formula & space group & functional & density of states N(E) averaged over approximately E$_{F}$ ± 0.4 eV [states/eV per atom] \\
\hline
WMoP2Sb2 & Cm & rSCAN & 0.416 \\